Simulation summary

r2SCAN gives the Pd host with P solute at T = 400 K a grain boundary segregation free energy of -1.482 eV, a segregation energy at the most favorable site of -1.800 eV and a misfit volume ΔV of 19.827 Å³.

r2SCAN gives the Ti host with W solute at T = 650 K a grain boundary segregation free energy of -0.400 eV, a segregation energy at the most favorable site of -0.592 eV and a misfit volume ΔV of -2.365 Å³.

r2SCAN predicts that the Nb impurity in HCP Co at T = 850 K has a grain boundary segregation free energy of -0.311 eV, a segregation energy at the most favorable site of -0.429 eV and a misfit volume ΔV of 7.050 Å³.

r2SCAN gives La in Co at 650 K a grain boundary segregation free energy of -2.860 eV, a segregation energy at the most favorable site of -3.333 eV and a misfit volume ΔV of 16.453 Å³.